Task: estimate the HSE result for HgN4H8Cl2 in C2/m.
Answer: absorption edge at α = 10 μm⁻¹ 5.732 eV, R at 589 nm 7.205 %, index of refraction n for 589 nm light 1.734, optical extinction coefficient at a wavelength of 589 nm 0.000, index of refraction n for 193 nm light 2.063 and optical extinction coefficient at a wavelength of 193 nm 0.456

Q: What does r2SCAN0 give for Br5ClRb2Zr in I4mm?
A: The absorption edge at α = 10 μm⁻¹ is 5.251 eV, the R at 589 nm is 8.213 %, the index of refraction n for 589 nm light is 1.803, the optical extinction coefficient at a wavelength of 589 nm is 0.000, the index of refraction n for 193 nm light is 1.551 and the optical extinction coefficient at a wavelength of 193 nm is 0.717.

Task: estimate the r²SCAN result for rock-salt SnTe in Fm-3m (+1.5% uniaxial strain along [111], other dimensions held).
Answer: absorption edge at α = 10 μm⁻¹ 0.765 eV, R at 589 nm 71.76 %, index of refraction n for 589 nm light 3.019, optical extinction coefficient at a wavelength of 589 nm 5.159, index of refraction n for 193 nm light 1.581 and optical extinction coefficient at a wavelength of 193 nm 1.635
As measured, unstrained SnTe (Fm-3m) has a refractive index of 6.5.

Q: What does r2SCAN+rVV10 give for Zr2Pt2S3Se5 in Pm?
A: The absorption edge at α = 10 μm⁻¹ is 1.508 eV, the R at 589 nm is 50.28 %, the index of refraction n for 589 nm light is 4.560, the optical extinction coefficient at a wavelength of 589 nm is 2.403, the index of refraction n for 193 nm light is 1.978 and the optical extinction coefficient at a wavelength of 193 nm is 1.862.